Computed values

crystal	space group	case	functional	remark	result
Sn<sub>2</sub>W<sub>2</sub>SSe<sub>7</sub>	P3m1	-	TASK	-	electronic DOS in a window of about ±0.4 eV centered on the Fermi energy 0.125 states/eV per atom
In<sub>3</sub>Zn<sub>2</sub>AlPt<sub>3</sub>Ba<sub>3</sub>	Cm	-	r2SCAN meta-GGA	-	formation energy from the elements -0.7 eV per atom
Cs<sub>4</sub>Si<sub>2</sub>As<sub>3</sub>P	Cm	-	r2SCAN meta-GGA	-	V/N 35 Å³ per atom
AlGa<sub>2</sub>BSb<sub>4</sub>	P-42m	-	HSE06 hybrid DFT	-	calculated band-gap energy 0.6 eV
ordered AlTe<sub>0.5</sub>Se<sub>0.5</sub>	R3m	-	PBEsol on HSE06 bands with spin–orbit coupling	-	electron mobility (directional average, 300 K) 76.43 cm²/Vs; basal-plane component of the electron mobility tensor at 300 K 90.86 cm²/Vs; electron mobility along the c axis at 300 K 47.56 cm²/Vs; directionally averaged hole mobility at 300 K 109.0 cm²/Vs; basal-plane hole mobility at 300 K 38.30 cm²/Vs; hole mobility parallel to c at T = 300 K 250.5 cm²/Vs
AlNb	P2<sub>1</sub>/m	-	HSE06 hybrid DFT	-	calculated band-gap energy 0.0 eV
Ag<sub>3</sub>Cu	Pm-3m	-	r2SCAN meta-GGA	-	intrinsic resistivity at 300 K 3 μΩ cm
CaRbH<sub>2</sub>F	P4/mmm	ε_[100] = +1.6%, uniaxial	r2SCAN+D4	-	lowest optical phonon frequency at Γ (imaginary shown as negative) 68.63 cm^-1; one-third of the trace of the high-frequency dielectric tensor 2.642; long-wavelength index of refraction (isotropic average) 1.625
LaY2Cd3	P-3m1	-	GGA-PBEsol	-	V/N 26 Å³ per atom
V<sub>2</sub>CO	R3m	-	r2SCAN meta-GGA	doubtful	intrinsic resistivity at 300 K 67 μΩ cm
SnCdAg<sub>2</sub>S<sub>2</sub>Se<sub>2</sub>	C2	-	HSE06 hybrid DFT	-	calculated band-gap energy 1.1 eV
VSe<sub>2</sub>	Pbca	with the lattice vectors of HfSe<sub>2</sub>	r2SCAN meta-GGA	-	electronic DOS in a window of about ±0.4 eV centered on the Fermi energy 0.510 states/eV per atom; spin polarisation near the Fermi level 74.02 %; largest single-site spin moment (m<sub>max</sub>) 1.731 μ_B